Simulation summary

PBE0-D3(BJ)//ωB97X-D3(BJ) run on gas-phase dissociative ionization e⁻ + ZnMeBr → ZnBr⁺ + CH3 + 2 e⁻ (remark: not checked against measurements) finished: 0 K thermochemical threshold energy = 11.76 eV
DFT-r2SCAN run on LiTaO3 (lithium tantalate) (R3c), LiNbO3-type structure, in uniaxial strain normal to (11-20), lateral lattice held finished: interatomic distance of the most elongated Li-O neighbor pair at 0% strain in tension = 2.034 Å, interatomic distance of the most elongated Li-O neighbor pair at 1.2% strain in tension = 2.069 Å, interatomic distance of the most elongated Li-O neighbor pair at 3% strain in tension = 2.135 Å, interatomic distance of the most elongated Li-O neighbor pair at 6% strain in tension = 2.279 Å, interatomic distance of the most elongated Li-O neighbor pair at 7.5% strain in tension = 2.435 Å, interatomic distance of the most elongated Li-O neighbor pair at 8.1% strain in tension = 2.517 Å
r2SCAN ΔSCF on r2SCAN+rVV10 geometries run on clean TaC(100), surface Ta atom (bonded to 5 C; 0.2 Å below the surface's top heavy atom; one of 13 alike) (remark: its lab check passed, but had no case like this; its calibration, in a metal, may not carry over) finished: Ta 4f7/2 core-level binding energy relative to EF (calibrated against one experimental peak) = 23.53 eV
r2SCAN ΔSCF on r2SCAN+rVV10 geometries run on clean Ru(0001), surface Ru atom (bonded to H and 9 Ru, and to C of the adsorbate; 0.1 Å above the adsorbate-free surface's top heavy atom) beside intact adsorbed HfCp2Cl2, coverage 0.99 per nm² (remark: its lab check passed, but had no case like this; at best metastable, as a reacted form is lower) finished: Ru 3d5/2 core-level binding energy relative to EF (calibrated against one experimental peak) = 279.75 eV, binding energy offset of the ruthenium 3d5/2 photoemission peak from the substrate's own peak = -0.25 eV, initial-state part of BE(Ru 3d5/2) − BE(substrate Ru 3d5/2) = -0.21 eV, Ru 3d5/2 XPS shift due to final-state effects, measured from the substrate's own peak = -0.04 eV
DFT (LDA) run on ZrO2 in the polar orthorhombic Pca2_1 structure with Gd replacing 12.5% and Ge replacing 6.25% of the cations, charge-balanced by vacancies on 3.12% of the O sites, stress-free, one quasi-random Zr26Gd4Ge2O62 cell (remark: the polar phase is strongly distorted) finished: mean static relative permittivity at constant strain = 29.6, static k value along the long a-axis at fixed strain = 21.7, constant-strain static dielectric constant, b-axis component = 27.6, static dielectric constant parallel to the polarization axis c at constant strain = 39.5
a mean-field microkinetic model on rev-vdW-DF2 (worse than guessing on published processes) run on thermal ALD of Rh on Rh(111) using Rh(CH2CHCH2)3 and H2, doses: 10 Pa for 2 s then 100 Pa for 10 s, with 5 s purges (remark: this model missed its lab check; the model has no sink for the precursor's carbon, so any that stays limits growth; no sign that the precursor is stable; the precursor may go on decomposing, so the real window may end far lower; the film may be impure; the window has gaps) finished: high-temperature end of the ALD window for a scan from 50 to 400 °C = 400 °C
r2SCAN-D4//ωB97X-D3(BJ) run on electron-impact dissociative attachment of V(O)H3 gas forming VH3 and O⁻ (remark: not checked against measurements) finished: 0 K thermochemical threshold energy = 5.10 eV
r2SCAN on r2SCAN+rVV10 geometries run on bare NiSi (010) substrate (Pnma axes, b < a, c), surface Ni atom (bonded to 5 Si, and to 2 Si of the adsorbate; 0.3 Å above the adsorbate-free surface's top heavy atom) beside intact adsorbed Si2H6, coverage 0.89 per nm² (remark: the thin slab distorts; the surface is metastable, as it has a lower form; at best metastable, as a reacted form is lower) finished: ground-state q_Bader(Ni) = -0.39 e, Ni Bader charge (core-hole state, incl. hole charge) = 0.01 e
RPBE//r2SCAN+rVV10 run on (100) HfF4 with one additional HfF4 unit, ligand transfer F* + HCl → Cl* + HF, which hands Cl to the added Hf atom (originally bonded to 6 F), 1.52 nm² cell (remark: not checked against measurements) finished: ΔE_ads before reaction (negative if bound) = -0.09 eV, ΔE (separated reactants → separated products) = 0.35 eV, energy of reaction from the isolated reactants to the adsorbed products, without desorption = 0.21 eV, energy change on desorption of the gaseous product = 0.14 eV
transition-state theory on rev-vdW-DF2//r2SCAN+rVV10 run on bare Mo(110), MoOCl4 adsorbed on a full inhibitor layer of pyridine (bound by pyridine → C5H4N* + ½ H2; 4.6 per nm²), 1.54 nm² cell (remark: not checked against measurements; each molecule is taken to wait as the bound ion; the adsorbed precursor is ionized, so this holds only at about one per cell; with estimated vibrations) finished: kB T² d ln k_des/dT for molecular desorption at 400 °C = 2.25 eV, base-10 logarithm of the rate constant for desorption of the intact molecule in s⁻¹ at 250 °C = -5.1, base-10 logarithm of the rate constant for desorption of the intact molecule in s⁻¹ at 400 °C = -0.3, base-10 logarithm of the rate constant for desorption of the intact molecule in s⁻¹ at 550 °C = 2.8
transition-state theory on r2SCAN+rVV10 run on amorphous SiO2 film surface with an areal OH density of 4.1/nm², MoO2Cl2 adsorbed on a full inhibitor layer of (dimethylamino)trimethylsilane (bound by SiMe3(NMe2) + H* → SiC3H9* + C2H7N; 2.8 per nm²), 1.45 nm² cell, gas at 10 Pa (remark: not checked against measurements; one patch of a glass that a learned potential made; the slab has a lower form; with estimated vibrations) finished: lg θeq for molecular adsorption at 400 °C, with no reactions considered = -10.0
transition-state theory on r2SCAN+rVV10 run on hydroxylated monoclinic HfO2(-111), with 2.3 terminal OH and 2.3 bridging OH per nm², reaction O-HfI3* + H2O → O-HfI2(OH)* + HI (co-reactant's ligand exchange; following O-H* + HfI4 → O-HfI3* + HI; the grafted Hf is bonded to two O and one OH of the surface), 1.31 nm² cell (remark: this method missed its lab check on barriers; the barrier may be largely the molecule's release from another site; the products lie above the transition state) finished: log10 of the surface reaction rate constant in s⁻¹, starting from the adsorbed state, at 100 °C = -3.8, log10 of the surface reaction rate constant in s⁻¹, starting from the adsorbed state, at 200 °C = -0.1, log10 of the surface reaction rate constant in s⁻¹, starting from the adsorbed state, at 300 °C = 2.3, log10 of the surface reaction rate constant in s⁻¹, starting from the adsorbed state, at 400 °C = 4.0
LAK on r2SCAN geometries run on low-density a-InGaZnO4 model with ρ = 5.24 g·cm⁻³, Ga atom (bonded to 5 O; 3.93 Å from the defect) at an O vacancy holding one H (charge +1; as H on metal; the missing O was bonded to 1 In, 1 Ga and 1 Zn; nearest metals In at 2.1 Å, Zn at 2.4 Å, Ga at 3.3 Å, In at 3.5 Å and Zn at 3.7 Å) (remark: such values missed their lab check; a learned potential made the glass; includes a lasting rearrangement of the glass) finished: ⁷¹Ga C_Q = 17.6 MHz
HSE06 on r2SCAN+rVV10 geometries run on anatase TiO2 with 1 Ti replaced by Si in a supercell of 8 formula units, (001) film at -2% biaxial strain, space group P-42m (remark: not checked against measurements; its symmetry isn't settled) finished: calculated energy band gap = 3.48 eV
PBE0-D3(BJ)//ωB97X-D3(BJ) run on gas-phase dissociative ionization e⁻ + Si(CH2tBu)F3 → SiF3⁺ + CH2tBu + 2 e⁻ (remark: not checked against measurements) finished: 0 K thermochemical threshold energy = 13.31 eV
HSE06 on r2SCAN geometries run on amorphous In-Ga-Zn oxide (In:Ga:Zn = 3:1:2), O atom (bonded to 3 In and 1 Zn; 3.32 Å from the defect) at an O vacancy holding one H (charge +1; as H on metal; the missing O was bonded to 3 In and 1 Zn; nearest metals Zn at 1.7 Å, In at 2.2 Å, In at 2.5 Å, In at 2.6 Å and In at 3.4 Å) (remark: such values missed their lab check; a learned potential made the glass; includes a lasting rearrangement of the glass) finished: ¹⁷O NMR quadrupolar coupling parameter C_Q = -1.38 MHz